According to GGA-PBE, Ti2ZrPb3O9 in #25 (+1.6% isotropic strain within the (001) plane) has a strain energy per atom of 2.134 meV atom⁻¹ and an average in-plane normal stress (+ tensile, − compressive) of 1.453 GPa.
At the PET-OMat-S (machine-learned potential) level, Ti2ZrHfBa4O12 in #139 (+1% isotropic strain within the (001) plane) shows a strain energy per atom of 2.751 meV atom⁻¹ and an average in-plane normal stress (+ tensile, − compressive) of 3.058 GPa.